First-principles data

## Al5P4As in Imm2
GFN1-xTB (tight binding) results
remark: without LO-TO splitting
maximum zone-center phonon frequency (no LO-TO splitting): 411 cm-1